DFT results

F-43m GaAs host with selenium incorporated at 3.12% of the arsenic lattice positions (6.9×10²⁰ cm⁻³), periodic doping, neutral charge state, lattice vectors held at pristine r2SCAN values, -43m symmetry at the dopant / r2SCAN (remark: not checked against measurements) / interatomic distance from Se averaged over its first nearest neighbors (1NN): 2.562 angstrom / Se off-centering distance: 0.00 angstrom / mean nearest-neighbour distance at the substitution site in the pristine host: 2.454 angstrom
F-43m InAs host with selenium incorporated at 3.7% of the arsenic lattice positions (6.6×10²⁰ cm⁻³), periodic supercell, dopant charge state q = 0, undoped r2SCAN+rVV10 cell parameters, site point group -43m / r2SCAN (remark: not checked against measurements) / interatomic distance from Se averaged over its first nearest neighbors (1NN): 2.736 angstrom / Se off-centering distance: 0.00 angstrom / mean nearest-neighbour distance at the substitution site in the pristine host: 2.634 angstrom